Computed values

## a-HfO₂ with an OH site density of 6.7 sites/nm², reaction O-H* + Hf(OiPr)4 → O-Hf(OiPr)3* + iPrOH (Hf(OiPr)4 = tetraisopropoxohafnium) at a full inhibitor layer of aniline (bound by aniline + OH* → C6H6N* + H2O; 4.2 per nm²), 1.19 nm² supercell
rev-vdW-DF2//r²SCAN+rVV10 results
remark: not checked against measurements; a surface atom is drawn up, over an unknown barrier; an unconfirmed saddle; one patch of a glass that a learned potential made
energy of the transition state with respect to the separated reactants: 0.76 eV
ΔE_TS, inhibited minus uninhibited surface, each at its best site: 2.88 eV